Computed values

According to r2SCAN, ZnCuO2 (P3m1) (uniaxially strained by +2% along [1-100]) has a mean transverse strain of -0.808 %.
According to r2SCAN, Hf6SnBi2 (P-62m) (+3% uniaxial strain along [0001]) has a mean transverse strain of -0.821 %.
At the r2SCAN level, RuAl2 (I4/mmm) (+1% uniaxial strain along [110]) shows a mean transverse strain of -0.217 %.
At the HSE06 level, MgCdZn4Se6 (P3m1) (-0.75% uniaxial strain along [1-100]) shows a mean transverse strain of 0.234 %.
At the r2SCAN level, CoV5Si2 (P-4m2) (uniaxially strained by +3.6% along [110]) shows a mean transverse strain of -0.800 %.
According to r2SCAN, Co6TiGe6 (P6/mmm) (uniaxially strained by -0.75% along [0001]) has a mean transverse strain of 0.235 %.
According to r2SCAN, CuScSeTe (R3m) (-3% uniaxial strain along [11-20]) has a mean transverse strain of 1.187 %.
According to PBEsol, CoRu3Sc2 (R-3m) (uniaxially strained by +1% along [0001]) has a mean transverse strain of -0.265 %.
At the r2SCAN level, BiSc4S3 (I4/mmm) (uniaxially strained by +2% along [110]) shows a mean transverse strain of -0.587 %.
At the r2SCAN level, In3As2Sb (P-3m1) (uniaxially strained by -1.2% along [0001]) shows a mean transverse strain of 0.401 %.
At the r2SCAN level, Co3Si (P63/mmc) (+1.5% uniaxial strain along [1-100]) shows a mean transverse strain of -0.374 %.
According to r2SCAN, CoPdO2 delafossite (uniaxially strained by +1% along [0001]) has a mean transverse strain of -0.279 %.